Formula	Space group	System	Functional	Remark	Vacuum work function [eV]
BiHf<sub>2</sub>SbTi<sub>2</sub>	I4mm	(100) slab, 4.0-Å-thick slab	r2SCAN+SOC	-	3.7
Al<sub>6</sub>Cu	I4/mmm	(101) slab, 8.4-Å-thick slab	TM	-	3.9
Al<sub>2</sub>O<sub>5</sub>V	Cmcm	(001) slab, 14.3-Å-thick slab	r2SCAN+D3(BJ)-ATM	-	5.7
MgZr2Sn	I4/mmm	(100) surface, 8.6 Å film	r2SCAN+D3(BJ)-ATM+SOC	-	3.8
HfSeTi<sub>2</sub>	-	(110)-oriented film, about 10 Å thick, orientation given in the ordered crystal's axes, with vanadium in place of the outermost titanium	PBEsol	-	3.6
Hf3SiC	Cmcm	(110) surface, 6.5 Å film	HSE06	-	3.5
Cu<sub>2</sub>NiSn<sub>4</sub>	C2/m	(001) slab, 10.3-Å-thick slab	HSE12	doubtful	4.4
In2GaTe3	C2/m	(100) surface, 6.4 Å film	PBEsol	-	4.7
NbW2Mo8	C2/m	(110) surface, 8.3 Å film	vdW-DF2	-	4.5
IrPt	P4/nmm	(100) slab, 6.8-Å-thick slab	HISS+SOC	-	4.9
Mo<sub>3</sub>N<sub>4</sub>Ta<sub>2</sub>W	P4mm	(110) slab, 4.2-Å-thick slab	PBEsol	-	3.8
AuCuPt<sub>2</sub>	P6<sub>3</sub>/mmc	(11-20) slab, 6.9-Å-thick slab	vdW-DF-cx	-	4.8
Ge<sub>3</sub>Sc	Cmcm	(001) slab, 7.6-Å-thick slab	r2SCAN+SOC	-	4.4
BaInTeO6	P312	(11-20) surface, 10.9 Å film	PBEsol	-	7.1
Ga<sub>2</sub>Sr<sub>5</sub>	C2/c	(100) slab, 9.0-Å-thick slab	optB88-vdW	doubtful	2.5
Au<sub>3</sub>V	P4/nmm	(001) slab, 13.3-Å-thick slab	PBEsol	-	5.1
V2FePt6	P-62m	(10-10) surface, 12.7 Å film	r2SCAN+rVV10	not the ground state	5.1
MoS<sub>3</sub>TaTe	P2/m	freestanding sheet, number of layers: 1	HSE06	doubtful	5.1
PdTl2	I4/mcm	(101) surface, 10.9 Å film	r2SCAN	-	3.9
IrLa<sub>2</sub>Pd	P2<sub>1</sub>/m	(010) slab, 8.7-Å-thick slab	r2SCAN	-	3.0
VCoSi	P63mc	(11-20) surface, 7.7 Å film	r2SCAN	-	4.8
CaPt3P	I4mm	(100) surface, 6.0 Å film	HSE06	-	4.1
Ag<sub>4</sub>CuLa<sub>5</sub>	P4/mmm	(101) slab, 10.8-Å-thick slab	HSE06	-	3.1
Ba<sub>2</sub>IrO<sub>4</sub>	I4/mmm	(100) slab, 6.0-Å-thick slab	HSE06	-	3.5
Mg2Sc6N	Fm-3m	(111) surface, 15.7 Å film	HSE06	-	4.0
Ag<sub>2</sub>GaZn<sub>8</sub>	C2/m	(001) slab, 12.7-Å-thick slab	HISS	-	4.3
Cu8Sb	I4/mmm	(110) surface, 11.0 Å film	PBEsol	-	4.7
Al<sub>2</sub>Ir<sub>3</sub>Mo	P4/mmm	(110) slab, 4.1-Å-thick slab	vdW-DF3-opt1	-	5.1
Au<sub>2</sub>Nb	Cmcm	(001) slab, 7.2-Å-thick slab	PBEsol	-	5.0
ThZn<sub>4</sub>	I4/mmm	(100) slab, 8.4-Å-thick slab	optPBE-vdW	-	4.1
Al<sub>8</sub>Rh	I4/mmm	(100) slab, 8.4-Å-thick slab	r2SCAN+SOC	-	4.0
O<sub>4</sub>VW	Pbcn	(010) slab, 16.6-Å-thick slab	MGGAC	not the ground state; doubtful: the cells may be in different spin or electronic states, so their differences needn't come from the stated change	5.3